Q: What does PBEsol on HSE06 geometries give for a Mn substitutional (MnSi) in Si (charge 0, spin 3/2, about C3v symmetry, nucleus: Mn with 4 Si at 2.42 to 2.48 Å, part of the defect and with the most spin) (remark: may be spin-contaminated)?
A: The integrated spin magnetization in the atom's Voronoi volume is 3.450 electrons.

Task: estimate the r²SCAN result for interstitial hydrogen in amorphous InGaZnO4 quenched at 3 K/ps (H attached to Zn (1.81 Å) and a second Zn (1.88 Å), 2.45 Å from the closest O, charge state q = 0) (remark: a learned potential made the glass).
Answer: Bader net charge on hydrogen -0.18 e

Task: estimate the PBEsol on HSE06 geometries result for F on O's site next to a vacancy of O in monoclinic ZrO2 (P21/c) (charge 0, spin 1/2, on the O site with 4 Zr at a mean 2.21 Å and the O site with 3 Zr at a mean 2.09 Å, about C1 symmetry, nucleus: Zr with 6 O at 2.06 to 2.26 Å, 3.34 Å from the atom with the most spin) (remark: not checked against measurements).
Answer: quadrupole interaction constant eQV_zz/h for zirconium-91 -33.3 MHz

Q: What does LAK on r2SCAN geometries give for an In atom (bonded to 5 O; 2.47 Å from the defect) at an O vacancy holding two H (charge +2; as one H on metal and a hydroxyl; the missing O was bonded to 3 In and 1 Zn; nearest metals Zn at 1.9 Å, In at 2.1 Å, In at 2.2 Å, In at 2.4 Å and In at 3.6 Å) in a-InGaZnO (In:Ga:Zn = 4:1:1) (remark: such values missed their lab check, which had only other elements; a learned potential made the glass; the sign means little, as η is near 1)?
A: The nuclear quadrupole interaction constant C_Q(¹¹⁵In) is -241 MHz.

Q: What does HSE06 ΔSCF on r2SCAN+rVV10 geometries give for a surface Si atom (bonded to 2 O and C, and to C of the adsorbate; 1.8 Å below the adsorbate-free surface's top heavy atom) beside reacted GaMe3 (split into C2H6Ga (on O) and CH3 (on Si)) on amorphous SiO2 bearing 4.1 silicon-bound CH3 groups per square nanometer (0.69 nm⁻² coverage) (remark: its lab check passed, but had no case like this; one small patch, and a learned potential made the glass; other products may be lower)?
A: The Si 2p3/2 XPS peak position on a binding-energy scale zeroed at the adsorbate-free surface's vacuum level and calibrated with one measured line is 106.85 eV and the Si 2p3/2 chemical shift referenced to the substrate's own Si 2p3/2 line is -1.26 eV.

Task: estimate the vdW-DF2 result for BMe3 adsorbed on bare Ru(0001) (0.99 intact molecules per nm²) (remark: the same calculation in r2SCAN+rVV10 missed its lab check).
Answer: electronic adsorption energy ΔE_ads, exothermic negative -0.35 eV

Task: estimate the DD-r2SCAN result for Si at the Hf position complexed with interstitial N (Si_Hf–N_i) in monoclinic HfO2 (P2_1/c) (most stable geometry for each charge state) (remark: not checked against measurements).
Answer: lowest principal value of the force dipole tensor at defect charge q = +1, Fermi level at the top of the valence band (positive when it dilates the crystal) -2.4 eV, P2 (principal elastic dipole components ordered P1 ≤ P2 ≤ P3, positive = expansive), q = +1, EF = E_VBM 5.6 eV and P_max(q = +1, EF = E_VBM), largest eigenvalue of the elastic dipole tensor (positive = expansion) 10.1 eV

Q: What does harmonic transition-state theory on rev-vdW-DF2 give for Cl loss from Ta(CH3)2Cl2* to give Ta(CH3)2Cl* and Cl* on the N-terminated (10-11) facet of epsilon-TaN (remark: this method missed its lab check on barriers)?
A: The log10 of the forward rate constant in s⁻¹ at 200 °C is 12.5, the log10 of the forward rate constant in s⁻¹ at 300 °C is 12.7, the log10 of the forward rate constant in s⁻¹ at 400 °C is 12.9 and the log10 kb (s⁻¹ per site, unit coverages) at 300 °C is 5.1.